Computed values

| Formula | Space group | System | Theory | Remark | Result |
|---|---|---|---|---|---|
| Aurivillius-phase SrBi2Ta2O9 | Cmc21 | interstitial B | HSE06 | a lower state may be missing; the host's gap is unsure; this method missed its lab check | ε(3+/+) − E_v 3.63 eV; E_c − ε(3+/+) 0.13 eV |
| substitutional N on an O site near the amorphous Al2O3/amorphous InGa3Zn2O8 interface | - | at a depth of 2.5 Å in amorphous InGa3Zn2O8 from interface 1 | TASK | one site in one model; a metastable level in HSE06; the glass itself may hold the carrier; the same calculation in HSE06 missed its lab check | Fermi level above the amorphous InGa3Zn2O8 VBM at which charge states 0 and -1 have equal formation energy 0.82 eV |
| MoCl5 adsorbed on Mo(321) already carrying 7.2 Cl adatoms per square nanometre | - | A = 1.11 nm² | optB88-vdW//rev-vdW-DF2 | the same calculation in rev-vdW-DF2 missed its lab check on clean surfaces; the layer rearranges into a higher form than its reference, and a lower one may exist | E_ads (negative if bound) -2.57 eV |
| hydrogen-passivated Ge(100)-2×1 surface with one hydrogen atom on each dimer atom | - | etch step (*Ge)2(*GeH)Ge• + NF3(g) → (*Ge)2(*GeH)GeF + NF2(g) (the dangling bond taking F from NF3), in-plane cell area of 1.28 nm² | r2SCAN+rVV10 | its k-points omit Γ, so the gap may be too wide | lowest unoccupied energy level of the slab relative to vacuum after the reaction step and removal of any gaseous product -3.83 eV |
| amorphous Ga2O3 | - | O atom (bonded to 3 Ga; 3.80 Å from the defect) at interstitial H (charge -1; as H on metal; nearest metals Ga at 1.5 Å, Ga at 2.6 Å, Ga at 2.6 Å, Ga at 2.7 Å and Ga at 3.4 Å) | r²SCAN | not checked against measurements; a learned potential made the glass; usually not the lowest form at this charge; without the cell's charged background, about 0.2 eV higher per unit of positive charge; with the core hole its sign may differ | O 1s binding energy shift without final-state effects, relative to the O average in the defect-free film -0.15 eV; defect-induced initial-state shift in the O 1s binding energy of the same atom -0.09 eV |
| wurtzite GaN | - | complex formed by Ga-site Fe and N-site P, charge 0, spin 5/2, about C3v symmetry, nucleus: P with 3 Ga at 2.22 Å and 1 Fe at 2.25 Å, part of the defect, 2.25 Å from the atom with the most spin | r2SCAN on HSE06 geometries | the isotropic part lacks core polarization | ³¹P isotropic hyperfine interaction a_iso 67.7 MHz; b(³¹P) (A∥ = a + 2b) 10.7 MHz |
| Si0.5Ge0.5(100)-(2×1) with one H per dimer atom plus 6.5 additional O per nm² | - | recoil ejection of SiO from the surface, Si at z_top − 2.45 Å (z_top = highest atom), SiO kicked as one unit along the outward normal with its shared ligands, bonded to the surface via 1 Si-Ge, 2 Si-O and 1 O-Si, A = 1.22 nm², T = 0 K | HSE06 on r2SCAN geometries | not checked against measurements | frozen-geometry removal energy E_rem of neutral SiO 12.85 eV |
| cubic O3Y2 | Ia-3 | complex formed by Y-site Zr and an O vacancy, charge 0, spin 1/2, on the Y site with 6 O at a mean 2.28 Å, about C1 symmetry, nucleus: O with 1 Zr at 2.14 Å and 3 Y at 2.24 to 2.30 Å, 2.14 Å from the atom with the most spin | r2SCAN on HSE06 geometries | - | net unpaired spin inside the atomic Voronoi polyhedron 0.049 electrons |
| H2O* → OH* + H* on Ru(10-15) precovered with 2.2 tmm nm⁻² | - | 1.35 nm² cell, tmm: trimethylenemethane | RPBE//rev-vdW-DF2 | the layer has a lower arrangement that the search missed; counts from the reactant's rearranged layer; the search may have missed a lower arrangement of the layer | difference in gas-referenced transition-state energy between the covered and clean surfaces (covered − clean) 0.37 eV |
| indium zinc oxide (amorphous, 2 In per 1 Zn) | - | O atom (bonded to 4 In; 3.51 Å from the defect) at an O vacancy holding two H (charge +2; as one H on metal and a hydroxyl; the missing O was bonded to 2 In and 2 Zn; nearest metals Zn at 2.2 Å, In at 2.2 Å, Zn at 2.3 Å, In at 2.6 Å and In at 2.9 Å) | r²SCAN | such values missed their lab check; a learned potential made the glass; includes a lasting rearrangement of the glass | electric quadrupole coupling constant C_Q of the O-17 nucleus 1.84 MHz; asymmetry parameter of the nuclear quadrupole interaction 0.72 |
| wurtzite Al0.86B0.14N(0001) sandwiched between short-circuited Ti(0001) electrodes | - | single-domain film 8 cation planes thick, less abundant cation ordered in zigzag chains, hexagonal close-packed titanium strained to match the film | LDA on r2SCAN+rVV10 geometries | the same calculation in r2SCAN+rVV10 missed its lab check; an electrode reconstructed; an interface reacted; includes any change in the interface's bonding | change in electron Schottky barrier height on polarization reversal (P away from minus toward the electrode) -0.01 eV |
| SiO2 (amorphous, surface OH: 4.1 nm⁻²) | - | band of the O-H stretch of OH bonded to Si (2 modes per cell) at the reacting site before the step O-H* + SiMe3(NEt2) → O-SiMe2(NEt2)* + CH4, simulation cell of 1.5 nm² | r2SCAN+rVV10 | one small patch, and a learned potential made the glass | ⟨d⟩ of the stretching bonds 0.959 Å; axial component of the bond's Cartesian interatomic force constant 50.8 eV/Å² |
| gas-phase dissociative electron attachment e⁻ + Ti(NHtBu)(OMe)3 → Ti(NHtBu)(OMe)2⁻ + OCH3 | - | - | B2GP-PLYP-D3(BJ)//ωB97X-D3(BJ) | not checked against measurements; a ground state's spin is unsure | minimum energy thermochemically required for the reaction at 0 K 4.30 eV |
| gas-phase ion-pair formation e⁻ + W(vtms)(CO)4 → W(CO)4⁻ + SiMe3(vinyl)⁺ + e⁻ | - | vtms: vinyltrimethylsilane | B2GP-PLYP-D3(BJ)//ωB97X-D3(BJ) | not checked against measurements | minimum energy thermochemically required for the reaction at 0 K 9.41 eV |
| CH3CH2I* → C2H5* + I* on Ir(111) with 4.8 × 10¹⁴ I atoms/cm² present beforehand | - | A = 1.03 nm² | optB88-vdW//rev-vdW-DF2 | the same calculation in rev-vdW-DF2 missed its lab check on clean surfaces' barriers; any barrier to entering the layer is left out; further bonds break past the saddle | apparent activation barrier, referenced to the gas-phase reactant -0.32 eV |
| hydroxylated wurtzite ZnO(0001), with 5.6 bridging OH per nm² | - | surface O atom (bonded to H and 2 Zn; accepting an H bond from O; 0.2 Å above the adsorbate-free surface's top heavy atom) beside the adsorbed product of the step O-ZnEt* + H2O2 → O-Zn(OEt)* + H2O (earlier: ZnEt2 binds at O-H and loses Et as C2H6), coverage 0.92 per nm² | PBEsol ΔSCF on r2SCAN+rVV10 geometries | its lab check passed, but had no case like this; the slab has an unscreened polarization field; the slab's own field lowers the top's lines by roughly 0.2 eV against the substrate's; the product may have lower forms | BE(O 1s) relative to E_vac of the surface prior to adsorption (single-line experimental calibration) 534.61 eV; O 1s BE shift from the substrate signal 1.09 eV |
| C_i point defect near the interface of a-HfO2 on a-InGaZn4O7 | - | 4.5 Å into the amorphous InGaZn4O7 from interface 2, bonded to 3 O at charge +4, bonded to 1 Ga + 2 O at charge +2 | r²SCAN | one site in one model; shallow levels aren't counted | stable charge state at the VBM of amorphous InGaZn4O7 4 e; stable defect charge for the Fermi level at the bottom of the conduction band of amorphous InGaZn4O7 2 e |
| monoclinic HfO2 | P21/c | Ti on Hf's site next to interstitial N, net spin 0 μB at charge -1 and 1 μB at charge -2, in a metastable form at charge -1 | r²SCAN | one charge is never the lowest (negative U) | configuration coordinate displacement ΔQ for the -1/-2 transition 1.59 amu^½ Å; largest atomic displacement between the -1 and -2 charge states 0.12 Å |
| Ca-doped wurtzite ZnO with Ca on 25% of cation sites | - | uniform switching path through layered-hexagonal, (0001) film, ε_biax = -2%, one quasirandom Zn36Ca12O48 cell | r²SCAN | the same calculation in r2SCAN+rVV10 missed its lab check; real films switch at far lower fields | theoretical intrinsic coercivity from the steepest slope of the polarization-reversal path, forward 55.1 MV/cm; intrinsic coercive field from the maximum slope of the switching path, backward 52.1 MV/cm |
| hydroxylated monoclinic ZrO2(-111) with 4.5 bridging OH/nm² | - | reaction O-Zr(NMe2)3* + OH → O-Zr(NMe2)2(OH)* + NMe2 (ligand's substitution by a radical; following O-H* + Zr(NMe2)4 → O-Zr(NMe2)3* + HNMe2; the grafted Zr is bonded to two O of the surface), surface supercell of 1.33 nm² | r2SCAN+rVV10 | - | change in the reaction energy on including ZPE, for separated reactants going to separated products 0.00 eV |
| clean Cu2O(111) slab | - | surface O atom (bonded to 3 Cu, and to Ga of the adsorbate; 0.3 Å below the adsorbate-free surface's top heavy atom) beside reacted GaMe3 (split into C2H6Ga (on O) and CH3O (with O from the slab, with no bond to the surface)), surface concentration Γ = 0.81 nm⁻² | r2SCAN ΔSCF on r2SCAN+rVV10 geometries | its lab check passed, but had no case like this; another termination may be more stable; the surface is metastable, as it has a lower form; includes a rearrangement of the slab; other products may be lower | BE(O 1s) relative to E_vac of the surface prior to adsorption (single-line experimental calibration) 535.74 eV; O 1s BE shift from the substrate signal 0.01 eV; initial-state contribution to the substrate-referenced oxygen 1s binding-energy shift -0.23 eV; O 1s XPS shift due to final-state effects, measured from the substrate's own peak 0.24 eV |
| HfO4Si | I4_1/amd | Hf-site Zn, spin-polarized, total moment 1 μB at charge state +1 and 0 μB at charge state 0 | r²SCAN | the same atoms are lower as another defect; the spin is unsure; one charge would lose its carrier to a band; from an extrapolated curve; such barriers missed their lab check, and real ones can be far lower | Marcus barrier for hole capture in charge state 0 0.15 eV |
| hydroxylated hexagonal La2O3(0001), with 10.0 OH per nm² | - | surface O atom (bonded to H and 2 La, and to Zr of the adsorbate; donating an H bond to O; 0.1 Å above the adsorbate-free surface's top heavy atom) beside the adsorbed product of the step O-H* + Zr(NEtMe)4 → O-Zr(NEtMe)3* + HNEtMe, coverage 0.83 per nm² | HSE06 ΔSCF on r2SCAN+rVV10 geometries | its lab check passed, but had no case like this; one of several forms of this termination; the surface is metastable, as it has a lower form; the product may have lower forms; a little less sure, as it converged slowly | BE(O 1s) relative to E_vac of the surface prior to adsorption (single-line experimental calibration) 534.63 eV |
| first intermediate in the aqueous cleavage of the B-O bond of BF2-OSi(OH)3 (a cluster model of borosilicate glass) by HF2⁻ with NH4⁺ | - | 3 further explicit waters, etchant at 1 mol/L, its parts already together, associative path; at this point: adduct | ωB97M-V/SMD//B3LYP-D4 | - | WBI of the B–O bond to the leaving group 0.77; intrinsic atomic orbital (IAO) charge on the B center 1.06 e; leaving O atom charge (IAO) -0.92 e |